First-principles data

Q: What does HSE06 at r²SCAN's lattice give for Li incorporated on the Zn sublattice in zincblende zinc selenide (q = -1, point group Td)?
A: The Li–Se separation averaged over 4 neighbours of the defect's lithium atom (64-site supercell, single-k-point sampling) is 2.455 Å.